According to r2SCAN, Nb on Zr's site in monoclinic ZrO2 in P21/c has a closest niobium–oxygen distance, charge state 0 of 2.01 Å, a displacement of Nb from the lattice site in charge state 0 of 0.03 Å, a closest niobium–oxygen distance, charge state -1 of 2.10 Å and a displacement of Nb from the lattice site in charge state -1 of 0.06 Å.

At the r2SCAN level, a substitutional Nb impurity at the Ga site in ZnInGaO4 in R3m, No. 160 shows a closest niobium–oxygen distance, charge state +2 of 1.89 Å, a displacement of Nb from the lattice site in charge state +2 of 0.00 Å, a closest niobium–oxygen distance, charge state +1 of 1.88 Å and a displacement of Nb from the lattice site in charge state +1 of 0.10 Å.